Computed values

r²SCAN+rVV10 predicts that K₂NaCl₃ (P3̄m1, trigonal) has an atomic volume of 27.2 Å³ per atom.